DFT results

Crystal & Space group & Case & Theory & QTAIM charge of the Re atom with the defect in the -2 charge state [e] \\
\hline
ordered Ga$_{0.125}$Al$_{0.875}$N & Cm & Re on the Al site, an ordered alloy, on the 4b site with 4 N neighbours at a mean 1.89 Å & r²SCAN & 0.42 \\